Calculated properties

Mg₈Zn₂In (Immm) by r²SCAN => resistivity times mean free path along worst axis 15.8 ×10⁻¹⁶ Ω m²
SrZn₂Sb₂ (Amm2) by r²SCAN+rVV10 => resistivity times mean free path along worst axis 580 ×10⁻¹⁶ Ω m²
Ag₃Ge₄Te₈ (C2/m) by r²SCAN+rVV10 => resistivity times mean free path along worst axis 21.1 ×10⁻¹⁶ Ω m²
Ca₄MgAu₅ (P4/mmm) by r²SCAN => resistivity times mean free path along worst axis 10.8 ×10⁻¹⁶ Ω m²
Rh₂GaSi (P4/mmm) by r²SCAN => resistivity times mean free path along worst axis 17.6 ×10⁻¹⁶ Ω m²
KCuCoSe₃ (P2₁/m) by r²SCAN => resistivity times mean free path along worst axis 455 ×10⁻¹⁶ Ω m²
Mg₃Rh₂Si₃ (Pnma) by r²SCAN => resistivity times mean free path along worst axis 26.6 ×10⁻¹⁶ Ω m²
Eu₂Pd₂In (C2/c) by r²SCAN => resistivity times mean free path along worst axis 37.8 ×10⁻¹⁶ Ω m², spin polarisation of current 1 %
MgHf₄Co₅ (P4/mmm) by r²SCAN => resistivity times mean free path along worst axis 220 ×10⁻¹⁶ Ω m²
Y₆Rh₅Pt (Cmmm) by r²SCAN => resistivity times mean free path along worst axis 19.1 ×10⁻¹⁶ Ω m²
Sc₂Au₆Zn (P4₂/mnm) by r²SCAN => resistivity times mean free path along worst axis 19.6 ×10⁻¹⁶ Ω m²
LaFeGe₃ (Cmmm) by r²SCAN => resistivity times mean free path along worst axis 117 ×10⁻¹⁶ Ω m²
PtCu4Zn4 (I4/mmm) by r²SCAN => resistivity times mean free path along worst axis 8.70 ×10⁻¹⁶ Ω m²
YZn₄Ga₃ (P4/mmm) by r²SCAN => resistivity times mean free path along worst axis 24.1 ×10⁻¹⁶ Ω m²
MnNb4C2S4 (P2/m) by r²SCAN => resistivity times mean free path along worst axis 109 ×10⁻¹⁶ Ω m²
Mg₅Au₄Al₄ (I4/m) by r²SCAN => resistivity times mean free path along worst axis 15.7 ×10⁻¹⁶ Ω m²